{"compound": "additional Ar atom in a-WSi2", "system": "averaged over supercells, rate-determining saddle of the easiest path percolating through the periodic cell", "method": "r2SCAN", "remark": "a learned potential made the glass", "distance from Ar to the nearest host atom [Å]": 2.50, "number of nearest neighbours of Ar": 4.3}